Relaxed structures from a DFT study of In on Ge's site at the 90° Shockley partial in Ge (Fd-3m)

They can include metastable forms and reference structures, such as a clean host or a free molecule. Learned potentials proposed many of the starting structures, and made any amorphous part.

The defect in the dipole's cell (Ge575In, charge +1), relaxed in r2SCAN:
576
Lattice="19.6782 -19.7375 0.0104 21.9969 19.7375 -0.0297 0 0 16.0607" pbc="T T T"
Ge 20.505 -16.852 0.014
Ge 22.789 -16.018 0.014
Ge 15.72 -13.569 0.018
Ge 22.69 -13.556 0.009
Ge 18.04 -12.741 0.013
Ge 24.972 -12.692 0.006
Ge 18.016 -10.269 0.009
Ge 24.945 -10.247 0.003
Ge 20.337 -9.451 0.005
Ge 20.37 -6.984 0.007
Ge 27.269 -6.989 -0.006
Ge 15.729 -6.156 0.001
Ge 22.694 -6.163 0.002
Ge 29.578 -6.189 0.016
Ge 8.616 -6.139 0.008
Ge 8.531 -3.663 -0.002
Ge 15.833 -3.686 0.003
Ge 22.802 -3.698 0.004
Ge 29.614 -3.742 0.026
Ge 3.836 -2.877 0.02
Ge 18.204 -2.878 0.001
Ge 25.131 -2.878 -0.006
Ge 18.522 -0.424 0.009
Ge 1.132 0.414 0.029
Ge 20.855 0.416 -0.012
Ge 7.676 2.921 -0.004
Ge 21.155 2.871 0.001
Ge 14.362 3.019 0.017
Ge 30.58 3.573 0.043
Ge 23.499 3.7 -0.002
Ge 16.664 3.763 0.003
Ge 30.658 6.085 0.016
Ge 16.727 6.202 0.007
Ge 23.617 6.164 -0.001
Ge 19.033 7.003 -0.001
Ge 25.958 6.972 0.001
Ge 32.998 6.977 -0.01
Ge 25.991 9.444 -0.002
Ge 12.16 9.46 -0.013
Ge 19.055 9.454 0.002
Ge 14.463 10.254 0.023
Ge 21.36 10.277 -0.006
Ge 28.323 10.261 0.009
Ge 21.324 12.737 -0.009
Ge 28.296 12.74 -0.005
Ge 16.725 13.508 -0.014
Ge 23.629 13.562 -0.011
Ge 23.528 16.026 -0.014
Ge 18.907 16.819 -0.019
Ge 3.496 -0.411 0.081
Ge 7.952 0.451 0.072
Ge 14.436 12.688 0.057
Ge 31.925 -2.971 0.155
Ge 13.927 0.642 0.275
Ge 32.493 -0.628 0.699
Ge 11.606 0.65 1.305
Ge 34.823 -0.603 1.727
Ge 11.045 3.002 1.843
Ge 12.198 -6.082 1.943
Ge 12.235 -3.578 1.876
Ge 24.338 0.406 1.936
Ge 8.718 7.069 1.939
Ge 17.033 -16.855 2.018
Ge 19.333 -16.022 2.022
Ge 19.224 -13.559 2.016
Ge 26.123 -13.522 1.998
Ge 14.487 -12.767 2.016
Ge 21.528 -12.736 2.013
Ge 14.514 -10.281 2.009
Ge 21.495 -10.274 2.01
Ge 28.377 -10.244 1.982
Ge 30.693 -9.49 2.002
Ge 9.841 -9.431 2.025
Ge 16.843 -9.447 2.017
Ge 23.799 -9.443 2.011
Ge 30.685 -7.07 2.008
Ge 16.879 -6.971 2.021
Ge 23.826 -6.989 2.01
Ge 9.844 -6.923 2.012
Ge 19.22 -6.163 2.015
Ge 26.135 -6.176 2.002
Ge 5.038 -3.687 2.034
Ge 19.329 -3.695 2.021
Ge 26.223 -3.724 2.005
Ge 35.226 -3.001 2.01
Ge 21.675 -2.872 2.009
Ge 28.53 -2.93 2.04
Ge 7.36 -2.824 2.043
Ge 14.677 -2.816 1.988
Ge 28.774 -0.478 1.958
Ge 21.969 -0.416 1.99
Ge 17.491 0.422 2.04
Ge 39.367 0.414 1.983
Ge 4.268 2.891 2.014
Ge 17.721 2.881 2.016
Ge 24.658 2.862 1.994
In 34.124 3.489 1.987
Ge 27.05 3.643 1.988
Ge 20.041 3.702 2.01
Ge 6.515 3.771 1.98
Ge 13.275 3.897 1.997
Ge 27.135 6.127 1.997
Ge 34.147 6.129 1.988
Ge 20.153 6.162 2.008
Ge 13.302 6.303 2.012
Ge 29.496 6.921 2.036
Ge 15.613 7.032 2.015
Ge 22.472 6.99 2.005
Ge 29.513 9.427 2.014
Ge 15.615 9.462 2.026
Ge 22.509 9.455 2.005
Ge 17.911 10.277 2.009
Ge 24.83 10.277 2.003
Ge 17.87 12.724 2.007
Ge 24.803 12.747 2.001
Ge 20.162 13.547 2.001
Ge 27.123 13.58 2.003
Ge 20.058 15.999 1.991
Ge 22.338 16.846 1.992
Ge 22.016 19.312 1.999
Ge 32.976 -6.275 2.101
Ge 15.178 -0.384 2.086
Ge 4.672 0.436 2.087
Ge 31.598 2.708 2.118
Ge 32.96 -3.849 2.161
Ge 7.084 -0.353 2.196
Ge 31.042 0.326 2.408
Ge 11.742 -0.356 3.607
Ge 11.131 -2.764 3.91
Ge 38.192 -0.454 3.942
Ge 35.801 0.349 3.857
Ge 27.655 0.379 3.941
Ge 9.892 3.855 3.864
Ge 9.873 6.279 3.923
Ge 20.512 -16.848 4.029
Ge 22.795 -16.011 4.03
Ge 15.714 -13.587 4.011
Ge 22.685 -13.556 4.021
Ge 18.035 -12.753 4.019
Ge 24.976 -12.728 4.016
Ge 10.996 -10.281 4.043
Ge 18.016 -10.281 4.018
Ge 24.935 -10.281 4.014
Ge 20.337 -9.46 4.018
Ge 27.23 -9.466 3.998
Ge 13.332 -9.425 4.006
Ge 20.372 -6.994 4.018
Ge 27.232 -7.037 4.009
Ge 13.351 -6.922 3.986
Ge 29.543 -6.307 4.013
Ge 22.691 -6.167 4.016
Ge 8.686 -6.052 4.031
Ge 15.711 -6.128 4.026
Ge 29.568 -3.901 4.026
Ge 36.335 -3.769 4.041
Ge 22.798 -3.706 4.014
Ge 15.788 -3.646 4.036
Ge 8.672 -3.531 4.024
Ge 3.807 -2.886 4.032
Ge 18.181 -2.863 4.03
Ge 25.118 -2.885 4.008
Ge 3.477 -0.42 4.036
Ge 25.345 -0.426 3.986
Ge 1.151 0.423 4.011
Ge 20.872 0.414 4.034
Ge 35.542 2.8 4.046
Ge 14.297 2.909 3.982
Ge 21.167 2.872 4.015
Ge 7.625 3.02 4.014
Ge 16.608 3.709 4.018
Ge 23.513 3.696 4.003
Ge 37.829 3.675 4.014
Ge 16.704 6.165 4.021
Ge 23.629 6.166 4.008
Ge 19.014 6.98 4.013
Ge 25.973 6.978 4.002
Ge 33 6.962 4.004
Ge 12.163 7.072 4.015
Ge 19.044 9.435 4.012
Ge 12.154 9.492 4.021
Ge 26.01 9.46 4.005
Ge 14.47 10.244 4.041
Ge 21.349 10.265 4.013
Ge 28.347 10.294 4.013
Ge 21.314 12.726 4.01
Ge 28.343 12.792 4.006
Ge 16.724 13.523 4.024
Ge 23.618 13.552 4.006
Ge 23.508 16.013 4
Ge 18.913 16.834 4
Ge 18.502 -0.408 4.088
Ge 14.035 0.446 4.065
Ge 28.136 2.816 4.054
Ge 30.563 3.565 4.145
Ge 30.652 6.078 4.075
Ge 14.451 12.668 4.074
Ge 31.8 -3.005 4.182
Ge 8.05 0.631 4.299
Ge 31.229 -0.654 4.714
Ge 10.361 0.64 5.34
Ge 28.911 -0.647 5.751
Ge 39.362 0.41 5.943
Ge 10.927 2.982 5.871
Ge 17.047 -16.857 6.038
Ge 19.344 -16.028 6.046
Ge 19.218 -13.564 6.031
Ge 26.121 -13.508 6.038
Ge 14.547 -12.746 6.022
Ge 21.524 -12.742 6.031
Ge 14.521 -10.265 6.011
Ge 21.488 -10.281 6.029
Ge 28.383 -10.257 6.001
Ge 23.792 -9.458 6.021
Ge 30.686 -9.463 6.037
Ge 9.834 -9.424 6.044
Ge 16.853 -9.45 6.023
Ge 16.886 -6.978 6.022
Ge 23.813 -7.007 6.024
Ge 30.678 -7.041 6.044
Ge 9.841 -6.925 6.041
Ge 19.226 -6.168 6.024
Ge 26.118 -6.205 6.017
Ge 12.192 -6.088 6.01
Ge 26.179 -3.768 6.02
Ge 5.021 -3.708 6.029
Ge 19.339 -3.704 6.025
Ge 12.222 -3.586 5.985
Ge 28.481 -3.024 6.008
Ge 21.684 -2.875 6.023
Ge 35.171 -2.934 6.032
Ge 7.323 -2.818 6.02
Ge 34.894 -0.469 5.951
Ge 21.983 -0.42 6.036
Ge 24.314 0.42 6.016
Ge 4.272 2.903 6.028
Ge 17.707 2.874 6.029
Ge 24.623 2.876 6.029
Ge 13.236 3.743 5.998
Ge 20.038 3.694 6.019
Ge 26.986 3.686 6.03
Ge 34.339 3.652 6.041
Ge 6.525 3.793 6.043
Ge 34.225 6.135 6.002
Ge 13.27 6.189 6.008
Ge 20.15 6.159 6.021
Ge 27.115 6.157 6.023
Ge 8.733 7.047 5.957
Ge 15.578 6.988 6.029
Ge 22.474 6.98 6.016
Ge 29.471 6.96 6.047
Ge 15.598 9.43 6.045
Ge 22.508 9.446 6.018
Ge 29.502 9.452 6.03
Ge 17.902 10.244 6.02
Ge 24.83 10.264 6.014
Ge 17.874 12.69 6.016
Ge 24.797 12.734 6.011
Ge 20.158 13.549 6.016
Ge 27.115 13.562 6.012
Ge 20.063 16.009 6.012
Ge 22.347 16.849 6.01
Ge 22.043 19.319 5.985
Ge 32.98 -6.271 6.087
Ge 32.95 -3.849 6.142
Ge 14.632 -2.814 6.068
Ge 6.805 -0.38 6.129
Ge 4.503 0.433 6.068
Ge 17.319 0.428 6.096
Ge 31.995 2.805 6.12
Ge 14.895 -0.346 6.204
Ge 32.616 0.388 6.422
Ge 10.23 -0.388 7.62
Ge 10.855 -2.8 7.917
Ge 27.948 0.345 7.852
Ge 36.037 0.38 7.921
Ge 9.896 3.843 7.911
Ge 22.8 -16.016 8.048
Ge 15.728 -13.568 8.038
Ge 22.692 -13.555 8.038
Ge 18.047 -12.741 8.041
Ge 24.974 -12.692 8.036
Ge 11.005 -10.296 8.044
Ge 18.015 -10.27 8.038
Ge 24.946 -10.246 8.033
Ge 13.342 -9.456 8.022
Ge 20.337 -9.451 8.036
Ge 27.249 -9.431 8.009
Ge 13.375 -6.967 8
Ge 20.371 -6.985 8.038
Ge 27.268 -6.99 8.025
Ge 15.727 -6.16 8.032
Ge 22.695 -6.163 8.033
Ge 29.577 -6.19 8.046
Ge 8.614 -6.134 8.043
Ge 36.324 -3.801 8.013
Ge 8.53 -3.66 8.031
Ge 15.832 -3.689 8.034
Ge 22.804 -3.698 8.035
Ge 18.202 -2.88 8.032
Ge 25.135 -2.876 8.025
Ge 18.521 -0.425 8.041
Ge 25.523 -0.43 7.959
Ge 38.342 -0.433 7.982
Ge 20.853 0.416 8.021
Ge 28.211 2.814 7.984
Ge 35.517 2.82 8.049
Ge 7.679 2.921 8.024
Ge 21.15 2.871 8.035
Ge 14.36 3.02 8.046
Ge 23.493 3.7 8.034
Ge 37.828 3.7 8.022
Ge 16.661 3.764 8.033
Ge 30.654 6.086 8.041
Ge 16.726 6.202 8.037
Ge 23.616 6.164 8.031
Ge 9.866 6.265 7.966
Ge 33.002 6.933 8.011
Ge 12.167 7.037 8.01
Ge 19.032 7.003 8.029
Ge 25.957 6.974 8.032
Ge 25.989 9.445 8.03
Ge 12.161 9.459 8.017
Ge 19.055 9.454 8.032
Ge 21.359 10.277 8.025
Ge 28.322 10.26 8.04
Ge 21.323 12.738 8.023
Ge 28.295 12.74 8.027
Ge 16.727 13.501 8.016
Ge 23.628 13.563 8.02
Ge 23.529 16.026 8.018
Ge 18.898 16.833 8.013
Ge 20.519 -16.851 8.051
Ge 29.611 -3.744 8.056
Ge 3.837 -2.877 8.052
Ge 3.499 -0.411 8.114
Ge 1.137 0.415 8.062
Ge 7.954 0.452 8.102
Ge 30.629 3.581 8.06
Ge 14.463 10.253 8.053
Ge 14.435 12.687 8.086
Ge 31.921 -2.982 8.182
Ge 13.926 0.642 8.305
Ge 32.487 -0.638 8.708
Ge 11.605 0.651 9.335
Ge 34.799 -0.634 9.753
Ge 12.234 -3.578 9.906
Ge 11.044 3.003 9.873
Ge 17.046 -16.851 10.05
Ge 19.229 -13.555 10.047
Ge 26.125 -13.522 10.029
Ge 14.501 -12.8 10.047
Ge 21.534 -12.732 10.044
Ge 14.497 -10.301 10.039
Ge 21.498 -10.27 10.041
Ge 28.378 -10.245 10.013
Ge 16.835 -9.466 10.048
Ge 30.693 -9.492 10.033
Ge 23.802 -9.438 10.041
Ge 30.684 -7.073 10.039
Ge 23.832 -6.983 10.04
Ge 9.844 -6.926 10.043
Ge 19.215 -6.171 10.046
Ge 26.143 -6.167 10.033
Ge 12.197 -6.083 9.973
Ge 26.237 -3.712 10.036
Ge 35.223 -3.023 10.039
Ge 21.673 -2.875 10.039
Ge 14.676 -2.817 10.018
Ge 21.969 -0.418 10.021
Ge 28.812 -0.447 9.99
Ge 24.34 0.406 9.967
Ge 39.369 0.419 10.015
Ge 4.279 2.892 10.044
Ge 17.716 2.881 10.046
Ge 24.662 2.861 10.024
Ge 34.174 3.53 10.028
Ge 27.058 3.644 10.019
Ge 20.035 3.703 10.04
Ge 6.523 3.772 10.011
Ge 13.275 3.897 10.027
Ge 27.135 6.128 10.027
Ge 34.155 6.053 10.021
Ge 20.151 6.163 10.038
Ge 13.301 6.303 10.042
Ge 15.612 7.033 10.045
Ge 22.471 6.991 10.035
Ge 8.719 7.069 9.969
Ge 29.512 9.425 10.044
Ge 22.507 9.455 10.036
Ge 17.911 10.274 10.039
Ge 24.828 10.279 10.033
Ge 17.871 12.72 10.037
Ge 24.802 12.748 10.031
Ge 20.16 13.553 10.031
Ge 27.122 13.58 10.033
Ge 20.053 16.009 10.021
Ge 22.336 16.847 10.022
Ge 22.018 19.312 10.03
Ge 19.345 -16.017 10.053
Ge 9.842 -9.437 10.055
Ge 16.871 -6.984 10.051
Ge 32.974 -6.28 10.131
Ge 5.039 -3.687 10.065
Ge 19.326 -3.7 10.052
Ge 28.55 -2.91 10.072
Ge 7.359 -2.819 10.073
Ge 15.176 -0.385 10.116
Ge 4.677 0.437 10.117
Ge 17.489 0.422 10.07
Ge 31.712 2.766 10.144
Ge 29.498 6.919 10.067
Ge 15.615 9.462 10.057
Ge 32.953 -3.855 10.192
Ge 7.087 -0.35 10.227
Ge 31.107 0.354 10.448
Ge 11.742 -0.356 11.637
Ge 11.131 -2.763 11.94
Ge 35.757 0.353 11.856
Ge 9.894 3.855 11.896
Ge 24.978 -12.726 12.047
Ge 24.938 -10.279 12.044
Ge 20.337 -9.461 12.048
Ge 27.232 -9.463 12.028
Ge 13.332 -9.431 12.039
Ge 20.373 -6.995 12.048
Ge 27.234 -7.034 12.039
Ge 13.349 -6.926 12.015
Ge 29.546 -6.303 12.043
Ge 22.692 -6.166 12.045
Ge 22.802 -3.705 12.043
Ge 25.123 -2.883 12.038
Ge 25.353 -0.424 12.014
Ge 38.174 -0.435 11.967
Ge 1.157 0.423 12.039
Ge 27.667 0.383 11.969
Ge 35.48 2.827 11.995
Ge 14.295 2.909 12.013
Ge 21.163 2.872 12.042
Ge 7.628 3.021 12.047
Ge 16.606 3.71 12.049
Ge 23.508 3.696 12.027
Ge 37.812 3.679 12.019
Ge 23.628 6.166 12.036
Ge 9.874 6.279 11.954
Ge 33.002 6.921 12.047
Ge 19.013 6.98 12.044
Ge 25.972 6.979 12.031
Ge 12.163 7.072 12.046
Ge 19.044 9.435 12.044
Ge 26.008 9.461 12.034
Ge 21.348 10.266 12.042
Ge 28.346 10.294 12.043
Ge 21.314 12.726 12.038
Ge 28.343 12.792 12.035
Ge 23.617 13.552 12.036
Ge 23.509 16.013 12.029
Ge 18.903 16.846 12.028
Ge 20.528 -16.847 12.053
Ge 22.806 -16.008 12.056
Ge 15.721 -13.586 12.051
Ge 22.688 -13.554 12.053
Ge 18.042 -12.753 12.052
Ge 11.004 -10.303 12.059
Ge 18.015 -10.283 12.051
Ge 15.71 -6.132 12.056
Ge 8.683 -6.047 12.057
Ge 29.571 -3.897 12.058
Ge 36.336 -3.778 12.07
Ge 15.787 -3.649 12.065
Ge 8.671 -3.528 12.051
Ge 3.808 -2.887 12.061
Ge 18.179 -2.865 12.059
Ge 3.481 -0.421 12.064
Ge 18.5 -0.409 12.117
Ge 14.034 0.447 12.095
Ge 20.87 0.414 12.062
Ge 28.168 2.816 12.067
Ge 30.647 6.08 12.112
Ge 16.703 6.165 12.052
Ge 12.155 9.491 12.052
Ge 14.47 10.244 12.072
Ge 14.45 12.667 12.105
Ge 16.726 13.516 12.054
Ge 31.802 -3 12.215
Ge 30.618 3.573 12.188
Ge 8.051 0.632 12.33
Ge 31.242 -0.645 12.757
Ge 10.361 0.639 13.372
Ge 28.916 -0.641 13.783
Ge 10.927 2.981 13.903
Ge 14.522 -10.265 14.045
Ge 28.383 -10.257 14.031
Ge 26.12 -6.203 14.047
Ge 12.192 -6.088 14.038
Ge 12.221 -3.586 14.014
Ge 28.485 -3.02 14.039
Ge 7.323 -2.818 14.05
Ge 34.891 -0.474 13.972
Ge 24.314 0.42 14.041
Ge 39.362 0.409 13.969
Ge 24.625 2.876 14.045
Ge 13.236 3.743 14.03
Ge 20.038 3.694 14.048
Ge 26.989 3.685 14.039
Ge 34.344 3.654 14.04
Ge 13.27 6.189 14.039
Ge 8.733 7.048 13.988
Ge 22.474 6.98 14.045
Ge 22.508 9.446 14.047
Ge 24.83 10.264 14.044
Ge 17.874 12.69 14.049
Ge 24.797 12.734 14.04
Ge 20.158 13.548 14.042
Ge 27.115 13.562 14.041
Ge 20.063 16.008 14.035
Ge 22.347 16.849 14.037
Ge 22.044 19.319 14.008
Ge 17.048 -16.857 14.052
Ge 19.344 -16.027 14.053
Ge 19.218 -13.564 14.065
Ge 26.121 -13.508 14.069
Ge 14.548 -12.745 14.059
Ge 21.524 -12.741 14.062
Ge 21.489 -10.28 14.059
Ge 23.793 -9.457 14.051
Ge 30.686 -9.463 14.068
Ge 9.833 -9.423 14.057
Ge 16.854 -9.449 14.056
Ge 16.887 -6.977 14.053
Ge 23.814 -7.006 14.055
Ge 30.678 -7.041 14.075
Ge 9.841 -6.924 14.057
Ge 32.979 -6.27 14.119
Ge 19.227 -6.168 14.054
Ge 26.182 -3.765 14.051
Ge 5.021 -3.708 14.058
Ge 19.339 -3.704 14.054
Ge 21.684 -2.875 14.051
Ge 35.169 -2.937 14.052
Ge 14.632 -2.814 14.097
Ge 21.983 -0.42 14.062
Ge 4.503 0.433 14.098
Ge 17.319 0.428 14.126
Ge 4.272 2.903 14.059
Ge 17.707 2.874 14.058
Ge 6.525 3.793 14.074
Ge 34.226 6.137 14.054
Ge 20.15 6.159 14.051
Ge 27.115 6.156 14.05
Ge 15.578 6.988 14.06
Ge 29.472 6.96 14.088
Ge 15.598 9.43 14.076
Ge 29.501 9.452 14.058
Ge 17.902 10.245 14.052
Ge 32.949 -3.848 14.175
Ge 6.805 -0.38 14.159
Ge 14.895 -0.346 14.233
Ge 32.001 2.81 14.184
Ge 32.622 0.391 14.474
Ge 10.23 -0.388 15.651
Ge 10.856 -2.801 15.947
Ge 27.935 0.344 15.881
Ge 36.069 0.358 15.917
Ge 9.894 3.842 15.943
Ge 27.248 -9.431 16.039
Ge 13.376 -6.963 16.029
Ge 36.323 -3.792 16.043
Ge 38.358 -0.456 16.006
Ge 25.516 -0.431 15.985
Ge 28.183 2.816 15.998
Ge 35.58 2.779 15.999
Ge 37.845 3.694 16.023
Ge 9.866 6.265 15.997
Ge 12.167 7.037 16.041
Ge 10.997 -10.271 16.059
Ge 13.342 -9.45 16.055
